DFT results

Q: What does r2SCAN give for Lu2ZrO5 (11-2) (space group C2/c)?
A: The ionization potential is 6.48 eV.

Q: What does r2SCAN give for Cu2HfGa (10-16) (space group P6_3/mmc)?
A: The work function is 4.07 eV.